First-principles data

Within DFT-PBEsol, the (10-11) surface of CdAl4 (R-3m) (5.0 Å film) is found to have an E_surf of 0.82 J/m².

The (0001) surface of hexagonal WSi2 (P6222) (6.6 Å film) was studied in MS2 (remark: doubtful: it includes the strain energy of another functional's geometry), where its E_surf equals 2.31 J/m².

Within DFT-PBE, the (10-10) GaSe surface (P63/mmc) (t_film = 9.8 Å) is found to have an E_surf of 0.28 J/m².

In the lab, Zr (α (hcp), P63/mmc) shows a mean surface energy of 1.9 J/m². the (10-11) α-Zr surface (P63/mmc) (t_film = 4.9 Å) was studied in PET-MAD-S 1.6 (machine-learned potential) (remark: doubtful: the cells may differ in a second way, such as a distortion that only some of them made, so their differences needn't come from the stated change), where its E_surf equals 1.54 J/m².